[one-shot HSE06 on r²SCAN+rVV10 orbitals and geometries] unsupported (110) nanosheet comprising 6 cationic layers of t-ZrO2 (P42/nmc), indexed with a = 3.6 Å, b = 3.6 Å, c = 5.2 Å, 1 × (O → NH) per 26 Å² on each surface (remark: not checked against measurements; it may have no barrier to the lower form; sensitive to the arrangement of H; only metastable): change in ionization potential relative to the bare film (from the bulk VBM, averaged over both surfaces) = -0.97 eV
[one-shot HSE06 on r²SCAN+rVV10 orbitals and geometries] substrate-free Hf0.5Zr0.5O2 film with a thickness of 6 cation layers, cut parallel to the (101) plane of the polar Pca21 crystal, polar axis along c, alternating Hf and Zr planes, 1 OH⁻ adsorbed on the positive surface and 1 H⁺ on the negative surface per 37 Å² cell (remark: not checked against measurements; sensitive to the arrangement of H): change in ionization potential relative to the bare film (from the bulk VBM, averaged over both surfaces) = -0.73 eV
[one-shot HSE06 on r²SCAN+rVV10 orbitals and geometries] substrate-free HfO2 film with a thickness of 8 cation layers, cut parallel to the (101) plane of the polar Pca21 crystal, polar c axis, 36 Å² surface cell with 3 H2O adsorbed per face and 1 H⁺ moved from the P+ face to the P− face (remark: not checked against measurements; some molecules are loosely bound and turn easily; sensitive to the arrangement of H): change in ionization potential relative to the bare film (from the bulk VBM, averaged over both surfaces) = -0.41 eV